Simulation summary

| compound | symmetry | system | functional | mean phonon thermal conductivity κph at room temperature calculated using r2SCAN with a Hubbard U correction [W/(m K)] | lattice thermal conductivity along the least conductive direction at room temperature (BTE, r2SCAN+U) [W/(m K)] | lattice thermal conductivity anisotropy κ_max/κ_min at room temperature (r2SCAN+U, BTE) | r2SCAN+U BTE mode-averaged phonon linewidth normalized by frequency at room temperature [%] | proportion of κ_lat due to intermode phonon tunnelling at room temperature (Boltzmann transport, r²SCAN+U) [%] |
|---|---|---|---|---|---|---|---|---|
| Mo2La4CaO12 | C2/m | temperature: 300 | Boltzmann equation in r²SCAN+U | 5.10 | 4.43 | 1.43 | 2.11 | 7.76 |
| WMg3O6 | R-3 | temperature: 300 | Boltzmann equation in r²SCAN+U | 3.71 | 3.43 | 1.12 | 3.73 | 21.36 |